DFT results

Within r²SCAN with HSE06 band edges, substitutional Pr on the Nd site (Pr_Nd) in NdBi2O4I (P4/mmm) (at the chemical potential limit most favorable to the defect) is found to have a defect formation enthalpy with the Fermi energy at midgap of -0.03 eV.
Within r²SCAN+rVV10 with HSE06 band edges, Bi on Sb's site in BiSb3Se6 (P21/m) (site 2e at 0.35 0.25 0.93, in the growth that favours it most) is found to have a defect formation enthalpy with the Fermi energy at midgap of -0.06 eV.
Within r²SCAN with HSE06 band edges, Mn on C's site in 4H-SiC (site 2a at 0 0 0.19, in the growth that favours it most) is found to have a defect formation enthalpy with the Fermi energy at midgap of 5.69 eV.
Within r²SCAN with HSE06 band edges, substitutional F on the O site (F_O) in Sr4AlNbO8 (P21/c) (crystallographic site 4e at (0.16, 0.7, 0.02), synthesis conditions most favoring the defect) (remark: further charges may be stable) is found to have a defect formation enthalpy with the Fermi energy at midgap of -0.62 eV.
Substitutional Ce on the Zn site (Ce_Zn) in ordered ZnSn0.5Si0.5As2 (I-4) (Wyckoff position 2c at (0, 0.5, 0.25), growth conditions giving the defect its lowest formation energy) was studied in r²SCAN with HSE06 band edges (remark: further charges may be stable), where its defect formation enthalpy with the Fermi energy at midgap equals 2.51 eV.
Pr on Mg's site in MgAl2O4 spinel (Fd-3m) (in the growth that favours it most) was studied in r²SCAN with HSE06 band edges (remark: further charges may be stable), where its defect formation enthalpy with the Fermi energy at midgap equals 1.62 eV.
Within r²SCAN+rVV10 with HSE06 band edges, Ba on Mg's site in BaMgBiF (P4/nmm) (in the growth that favours it most) is found to have a defect formation enthalpy with the Fermi energy at midgap of 2.30 eV.
Substitutional Cl on the O site (Cl_O) in Ti3O3N2 (Cmcm) (8f (0, 0.04, 0.12), at equilibrium with the competing phases the host would decompose into) was studied in r²SCAN with HSE06 band edges (remark: further charges may be stable), where its defect formation enthalpy with the Fermi energy at midgap equals 1.20 eV.
A vacancy on the Rh sublattice (V_Rh) in Sr2RhTaO6 (I4/m) (at the chemical potential limit most favorable to the defect) was studied in r²SCAN with HSE06 band edges (remark: further charges may be stable), where its defect formation enthalpy with the Fermi energy at midgap equals 0.77 eV.
Te on the S site (Te_S) in Ag2HgSnTe3S (Cm) (at the chemical potential limit most favorable to the defect) was studied in r²SCAN+rVV10 with HSE06 band edges (remark: Its formation energy is below zero at every Fermi level, so either the crystal takes up this defect in bulk, or a competing phase that would limit it isn't listed), where its defect formation enthalpy with the Fermi energy at midgap equals -0.11 eV.
Within r²SCAN with HSE06 band edges, substitutional N on the P site (N_P) in BaSi2P2 (P42mc) (at the chemical potential limit most favorable to the defect) is found to have a defect formation enthalpy with the Fermi energy at midgap of 1.53 eV.
Within r²SCAN+rVV10 with HSE06 band edges, substitutional Li on the Cd site (Li_Cd) in ordered Mg0.5Cd0.5Te (I-42d) (at the chemical potential limit most favorable to the defect) (remark: further charges may be stable) is found to have a defect formation enthalpy with the Fermi energy at midgap of 0.20 eV.
Within r²SCAN with HSE06 band edges, substitutional F on the O site (F_O) in ordered LiTa0.75Nb0.25O3 (R3) (Wyckoff site 9b, x = 0.05, y = 0.7, z = 0.36, growth conditions minimizing the defect formation energy) (remark: further charges may be stable) is found to have a defect formation enthalpy with the Fermi energy at midgap of -0.82 eV.
Interstitial O (O_i) in RbTmP4O12 (P21/c) (at the chemical potential limit most favorable to the defect) was studied in r²SCAN with HSE06 band edges, where its defect formation enthalpy with the Fermi energy at midgap equals 1.16 eV.
Within r²SCAN with HSE06 band edges, substitutional Mo on the As site (Mo_As) in luzonite Cu3AsS4 (at the chemical potential limit most favorable to the defect) is found to have a defect formation enthalpy with the Fermi energy at midgap of 1.11 eV.
Within r²SCAN with HSE06 band edges, substitutional F on the O site (F_O) in o-phosphorus pentoxide (Wyckoff site 16b, x = 0.08, y = 0.31, z = 0.02, growth conditions minimizing the defect formation energy) is found to have a defect formation enthalpy with the Fermi energy at midgap of 0.86 eV.